Simulation summary

rutile SnO$_2$, Ca incorporated on the Sn sublattice, net spin 2 μB at charge +2 and 3 μB at charge +1, in a metastable form at charge +2 | HISS (remark: may be a broken-symmetry spin state; the spin is unsure) | mass-weighted displacement ΔQ between charge states +2 and +1: 3.23 amu^½ Å | maximum atomic displacement between charge states +2 and +1: 0.16 angstrom
(111) CdF$_2$ surface, reaction Cd(OCH3)* + F* → Cd vacancy + CdF(OCH3)(g) at a top Cd atom (originally bonded to 7 F), 1.50 nm² cell | ωB97M-V//r²SCAN+rVV10 (remark: not checked against measurements; a state may be metastable) | energy change on desorption of the etch product: 4.85 eV
gaseous W(NMe2), name: (dimethylamido)tungsten | G0W0@ωB97X-D3(BJ)//ωB97X-D3(BJ) (remark: not checked against measurements) | binding energy of occupied level 7, counted from the highest, with levels of like energy grouped: 13.7 eV | binding energy of occupied level 8, counted from the highest, with levels of like energy grouped: 14.4 eV | binding energy of occupied level 9, counted from the highest, with levels of like energy grouped: 15.7 eV | binding energy of occupied level 10, counted from the highest, with levels of like energy grouped: 16.0 eV | binding energy of occupied level 11, counted from the highest, with levels of like energy grouped: 16.4 eV | binding energy of occupied level 12, counted from the highest, with levels of like energy grouped: 20.6 eV
bare Au(111) surface, ordered monolayer of the alcohol C10H5F17O (R-OH → RO* + ½ H2, R = 1H,1H,2H,2H-perfluorodecyl), 2.29 molecules per nm², 1 per cell | r²SCAN+rVV10 on rev-vdW-DF2 geometries (remark: not checked against measurements; without the herringbone reconstruction) | per-molecule reaction energy ΔE$_r$ (from the uncoated surface and gaseous reactant, ΔE$_r$ < 0 favorable): -0.06 eV | substrate workfunction (WF) before SAM deposition: 5.29 eV
wurtzite AlN with Ga on 12.5% of the cation sites and Gd on 12.5% of the cation sites, stress-free, one quasi-random Al36Ga6Gd6N48 cell, uniform polarization reversal through the layered hexagonal structure | DFT-PBEsol (remark: the same calculation in r2SCAN+rVV10 missed its lab check; real films switch at far lower fields) | E$_c$ (intrinsic, max. path slope, forward): 26.3 MV/cm | intrinsic coercive field from max. dE/dP along the path, backward switching: 26.7 MV/cm
Mo vacancy (V_Mo) close to the interface between amorphous HfO$_2$ and the underlying monolayer MoS$_2$, 3.0 Å into the monolayer MoS2 from interface 1, at a site bonded to 6 S | HSE06+D3(BJ) (remark: one site in one model; includes a wider rearrangement of the stack; the carrier is trapped on other atoms nearby; not converged with the cell's size; this method missed its lab check; includes rebonding) | mass-weighted displacement ΔQ between charge states 0 and -2: 19.8 amu^½ Å
monoclinic As$_2$Se$_3$ (space group P2$_1$/c, monoclinic), vanadium incorporated on the As sublattice, on the 4e site with 3 Se neighbours at a mean 2.42 Å | r²SCAN+rVV10 | r$_{min}$(V–Se), charge state q = +1: 2.32 angstrom | displacement of V from the lattice site in charge state +1: 0.48 angstrom | r$_{min}$(V–Se), charge state q = 0: 2.37 angstrom | displacement of V from the lattice site in charge state 0: 0.15 angstrom | r$_{min}$(V–Se), charge state q = -1: 2.53 angstrom | displacement of V from the lattice site in charge state -1: 0.36 angstrom
Ru (space group P6$_3$/mmc, hexagonal), O_i–S_Ru defect pair, 96-site supercell, 2.07 Å apart, sharing no host neighbours, O beside 3 Ru | DFT-r2SCAN (remark: not checked against measurements; the interaction reaches far, so further shells and periodic images may matter) | pair binding energy (positive when binding is favorable): 1.249 eV
reaction MoI$_4$(g) + 4 SiH$_3$Cl(g) → MoSi$_2$(s) + 2 SiCl$_2$(g) + 6 H$_2$(g) + 2 I2(g), per MoI$_4$ consumed | optB88-vdW//rev-vdW-DF2 (remark: this method missed its lab check, putting depositions too far uphill) | ΔE$_{elec}$ of reaction: 2.45 eV | Gibbs reaction energy at 200 °C, all gases at 1 bar each: -0.44 eV | Gibbs reaction energy at 300 °C, all gases at 1 bar each: -0.97 eV | Gibbs reaction energy at 400 °C, all gases at 1 bar each: -1.51 eV
a 3-atom Pt cluster on bare RuO2(110), lowest form found, unreacted with the surface | RPBE (remark: the same calculation in r2SCAN+rVV10 missed its lab check; the slab's magnetism may be an artefact) | energy gain per atom on clustering of isolated adatoms (positive if clustering is favourable): 0.77 eV | ΔE for detaching one adatom to infinite separation on the surface: 1.09 eV | ΔE per atom relative to bulk metal: 1.45 eV | average binding energy per atom of the supported cluster, free-atom reference (positive = bound): 3.38 eV
amorphous Ga-Zn oxide (Ga:Zn = 1:5), O atom (bonded to 1 Ga and 2 Zn; to 1 Ga and 3 Zn without the defect; 3.16 Å from the defect) at an O vacancy (charge +2; the missing O was bonded to 1 Ga and 3 Zn; nearest metals Zn at 2.3 Å, Zn at 2.4 Å, Zn at 2.5 Å, Ga at 3.1 Å and Zn at 3.4 Å) | LAK on r²SCAN geometries (remark: such values missed their lab check; a learned potential made the glass; includes a lasting rearrangement of the glass; the sign means little, as η is near 1) | ¹⁷O C_Q: -5.28 MHz
cleavage of the Sc-O bond in Sc(OH)$_2$(H$_2$O)-OSi(OH)$_3$ (a model cluster for Sc silicate) by aqueous H$_3$PO$_4$, 3 further explicit waters, etchant at 1 mol/L, an alternative to the lowest path found, a path on which the metal first binds the new group | r²SCAN-D4/SMD//B3LYP-D4 (remark: this method missed its lab check; the metal has fewer neighbors than in many solids, so may react far more easily than its film; the metal may hold too few waters; ωB97M-V's barriers on metals are below measured ones; forms with a further bridge, which can be much lower, were left out) | Gibbs free energy of activation ΔG‡ at 25 °C for the greatest climb from the reactants or any previously reached minimum: 61.1 kJ mol⁻¹
a-InGaZnO (In:Ga:Zn = 1:1:4), O atom (bonded to 1 In, 1 Ga and 1 Zn; to 1 In, 1 Ga and 2 Zn without the defect; 2.86 Å from the defect) at an O vacancy holding one H (charge +1; as H on metal; the missing O was bonded to 1 In and 2 Zn; nearest metals Zn at 1.7 Å, Zn at 1.7 Å, Zn at 2.8 Å, In at 3.0 Å and In at 3.3 Å) | HSE06 on r²SCAN geometries (remark: such values missed their lab check; a learned potential made the glass; includes a lasting rearrangement of the glass) | ¹⁷O C_Q: 3.60 MHz
intermediate of the gas-phase protolysis Ru(Me-amd)2(CO)2 + HCl → Ru(Me-amd)Cl(CO)2 + HMe-amd, singlet, whose only reacting bonds are the old Ru-N and the new H-N; HMe-amd: N,N'-dimethylacetamidine, Me-amd: N,N'-dimethylacetamidinate | ωB97X-D3(BJ) | hydrogen–nitrogen distance for the bond that the reaction forms: 1.09 angstrom | Mayer bond index of the H-N bond that the reaction creates: 0.71
Mo(CO)6 adsorbed at the hydroxylated (111) facet of bixbyite-structured In2O3 bearing 3.4 bridging OH groups per nm², adsorbed without dissociation, 0.56/nm² | r²SCAN+rVV10 | shortest bond from adsorbate O to surface In: 2.20 angstrom | shortest bond from adsorbate C to surface O: 1.37 angstrom | shortest O-H···O hydrogen bond length, from surface H to acceptor O: 2.07 angstrom | maximum adsorption-induced Mo–C bond length change: 0.197 angstrom | maximum adsorption-induced C–O bond length change: 0.121 angstrom
ferroelectric orthorhombic HfO$_2$, Re incorporated on the Hf sublattice, in the growth that favours it most, with chemical potentials relative to the elements of 0 eV for Re and -6.41 eV for Hf | r²SCAN with HSE06 band edges (remark: an unsure finite-size correction; not checked against measurements) | E$_{form}$ at the VBM (q = -5): 25.51 eV